GGA-PBEsol run on PtIrScMg (space group P4mm), Mg-site Cd, 1 in every 8 substituted finished: N(E) within ~0.4 eV of E_F = 0.266 states/eV per atom
LDA run on Pb3Sn2HgTe6 (space group P-1), Bi substituting for Te (next to 3 Pb and 3 Sn), 1 in 18 finished: N(E) within ~0.4 eV of E_F = 0.300 states/eV per atom
LDA run on Mo2Ta3 (space group R-3m), neutral vacant Ta site (next to 6 Mo and 8 Ta), 35-atom host supercell finished: N(E) within ~0.4 eV of E_F = 0.854 states/eV per atom
MS-B86bl run on K2IrBr6 (space group Fm-3m) finished: N(E) within ~0.4 eV of E_F = 0.743 states/eV per atom